Q: What does r²SCAN on r²SCAN+rVV10 geometries give for a free-standing (101) slab of polar orthorhombic (Pca21) HfO2 with 8 cation layers (polar axis c, with 3 HF taken up on each face per 36 Å² cell) (remark: not checked against measurements; it may have no barrier to the lower form; sensitive to the arrangement of H; only metastable)?
A: The E_vac(P+ face) − E_vac(P− face) is -2.07 eV.

Task: estimate the LDA on r²SCAN+rVV10 geometries result for a free-standing (111) slab of polar orthorhombic (Pca21) Hf0.5Zr0.5O2 with 5 cation layers (polar axis c, Hf and Zr in alternate planes, with 3 NH3 taken up on each face per 45 Å² cell) (remark: not checked against measurements; sensitive to the arrangement of H).
Answer: E_vac(P+ face) − E_vac(P− face) -1.21 eV

Q: What does PBEsol on r²SCAN+rVV10 geometries give for a free-standing (011) slab of polar orthorhombic (Pca21) ZrO2 with 8 cation layers (polar axis c, 1×2 cell, with 3 × (F⁻ added on the positive face and O replaced by F on the negative face) per 76 Å² cell) (remark: not checked against measurements; it may have no barrier to the lower form; only metastable)?
A: The E_vac(P+ face) − E_vac(P− face) is 0.37 eV.